Q: What does HSE06 ΔSCF on r2SCAN+rVV10 geometries give for a surface Hf atom (bonded to 4 O and 2 F, and to N of the adsorbate; 0.9 Å below the adsorbate-free surface's top heavy atom; one of 2 alike) beside intact adsorbed HfCp(NMe2)3 on (001) facet of monoclinic-phase HfO2, fluorinated to 7.6 bridging F per nm² (coverage 0.95 per nm²) (remark: its lab check passed, but had no case like this; one of several forms of this termination; the surface is metastable, as it has a lower form; less sure for a transition metal in a compound)?
A: The binding energy offset of the hafnium 4f7/2 photoemission peak from the substrate's own peak is -0.02 eV.